crystal	space group	functional	result
InNpI4	C2/c	r²SCAN+rVV10	distance between the nearest neptunium and iodine atoms 3.07 Å; distance between the nearest indium and iodine atoms 3.42 Å
hexagonal Sc4P3Te	P63/mmc	DFT-r2SCAN	distance between the nearest scandium and phosphorus atoms 2.59 Å; distance between the nearest scandium and tellurium atoms 2.97 Å
Ba3Pd4Bi4	Immm	r²SCAN+rVV10	distance between the nearest palladium and bismuth atoms 2.70 Å; distance between the nearest barium and bismuth atoms 3.57 Å; distance between the nearest barium and palladium atoms 3.57 Å
monoclinic Mg2GaAs	Cm	DFT-r2SCAN	minimum Ga–Ga interatomic distance 2.44 Å; distance between the nearest magnesium and arsenic atoms 2.57 Å; distance between the nearest magnesium and gallium atoms 2.71 Å
L10 NiPt	P4/mmm	DFT-r2SCAN	distance between the nearest nickel and platinum atoms 2.62 Å
orthorhombic BaPdBi2	Cmmm	r²SCAN+rVV10	distance between the nearest palladium and bismuth atoms 2.79 Å; distance between the nearest barium and palladium atoms 3.12 Å
monoclinic TlPu2Cl6	C2/m	r²SCAN+U	distance between the nearest plutonium and chlorine atoms 2.80 Å; distance between the nearest thallium and chlorine atoms 3.23 Å
trigonal Cs6V3Br14	P3	r²SCAN+U+rVV10	distance between the nearest vanadium and bromine atoms 2.38 Å; distance between the nearest cesium and bromine atoms 3.42 Å